## rhombohedral Ga<sub>6</sub>PAs<sub>5</sub> [R3, #146]
GFN1-xTB (tight binding) results
VRH shear modulus G: 30.39 GPa
E<sub>Hill</sub>: 77.42 GPa
single-crystal elastic constant C11: 101.8 GPa
single-crystal elastic constant C12: 38.79 GPa
single-crystal elastic constant C13: 27.21 GPa
single-crystal elastic constant C33: 123.3 GPa